Calculated properties

RhNi3O6 [R-3, No. 148]; DFT-HSE06; highest Ni on-site moment magnitude within atom-centered spheres 1.51 Bohr magnetons; highest Rh on-site moment magnitude within atom-centered spheres 0.99 Bohr magnetons; highest O on-site moment magnitude within atom-centered spheres 0.11 Bohr magnetons
KLaVS4 [P-1]; DFT-HSE06; highest V on-site moment magnitude within atom-centered spheres 0.88 Bohr magnetons
Fe2NaCl8 [C2/m, No. 12]; DFT-HSE06; highest Fe on-site moment magnitude within atom-centered spheres 3.87 Bohr magnetons; highest Cl on-site moment magnitude within atom-centered spheres 0.21 Bohr magnetons
Mn2AgLiCl6 [R3, No. 146]; DFT-HSE06; highest Mn on-site moment magnitude within atom-centered spheres 4.49 Bohr magnetons
AuMnK2Br6 [I4/m, No. 87]; DFT-HSE06; highest Mn on-site moment magnitude within atom-centered spheres 4.42 Bohr magnetons; highest Au on-site moment magnitude within atom-centered spheres 0.34 Bohr magnetons
C13H9CuN3O3S2 [P-1, No. 2]; DFT-HSE06; highest Cu on-site moment magnitude within atom-centered spheres 0.73 Bohr magnetons
C18H10CuN4O4 [P-1]; DFT-HSE06; highest Cu on-site moment magnitude within atom-centered spheres 0.75 Bohr magnetons
IrPb2KO6 [Pnnm, No. 58]; DFT-HSE06; highest Ir on-site moment magnitude within atom-centered spheres 0.69 Bohr magnetons; highest O on-site moment magnitude within atom-centered spheres 0.11 Bohr magnetons
VRb3Br7 [Cm, No. 8]; DFT-HSE06; highest V on-site moment magnitude within atom-centered spheres 1.06 Bohr magnetons
FeCa2SbO6 [P21/m, No. 11]; DFT-HSE06; highest Fe on-site moment magnitude within atom-centered spheres 4.01 Bohr magnetons
HfMnMg2O6 [R3, No. 146]; DFT-HSE06; highest Mn on-site moment magnitude within atom-centered spheres 2.66 Bohr magnetons
AgY6Si2S14 [P1, No. 1]; DFT-HSE06; highest Ag on-site moment magnitude within atom-centered spheres 0.23 Bohr magnetons; highest S on-site moment magnitude within atom-centered spheres 0.14 Bohr magnetons
Co3MgLi4O8 [C2/m, No. 12]; DFT-HSE06; highest Co on-site moment magnitude within atom-centered spheres 0.98 Bohr magnetons
MnBaB2O5 [P21/c, No. 14]; DFT-HSE06; highest Mn on-site moment magnitude within atom-centered spheres 4.14 Bohr magnetons
SnMnI4 [C2/m, No. 12]; DFT-HSE06; highest Mn on-site moment magnitude within atom-centered spheres 4.64 Bohr magnetons
Re2Sr2BaO9 [R-3m, No. 166]; DFT-HSE06; highest Re on-site moment magnitude within atom-centered spheres 0.37 Bohr magnetons